DFT results

Formula & System & Method & Remark & Oxygen-17 quadrupolar coupling C_Q [MHz] \\
\hline
low-density amorphous InGaZnO$_{4}$ (4.75 g/cm³) & O atom (bonded to 3 In; 3.98 Å from the defect) at an O vacancy (charge 0; the missing O was bonded to 1 In, 1 Ga and 1 Zn; nearest metals Ga at 1.5 Å, In at 1.9 Å, Zn at 2.2 Å, Ga at 3.3 Å and Ga at 3.4 Å) & HSE06 on r2SCAN geometries & such values missed their lab check; a learned potential made the glass; the sign means little, as η is near 1 & 4.03 \\